Calculated properties

Calculations on a surface Ge atom (bonded to H and 2 Ge, and to Zn of the adsorbate; 0.1 Å above the adsorbate-free surface's top heavy atom) beside reacted ZnMe2 (split into CH3Zn (on Ge) and CH3 (on Si)) on hydrogen-passivated Si0.5Ge0.5(100)-2×1 surface (one H on each dimer atom) (θ = 0.82 nm⁻²) with r²SCAN ΔSCF on r²SCAN+rVV10 geometries (remark: its lab check passed, but had no case like this; one random arrangement of the alloy; a 3p hole stands in for the 3d one; other products may be lower) yield a Ge 3d5/2 binding energy (referenced to the vacuum level of the adsorbate-free surface, calibrated to one measured line) of 33.64 eV, a Ge 3d5/2 binding energy shift relative to the substrate peak of 0.00 eV, a Ge 3d5/2 initial-state shift vs. the substrate line of -0.19 eV and a relaxation contribution to the Ge 3d5/2 chemical shift with respect to the substrate peak of 0.19 eV.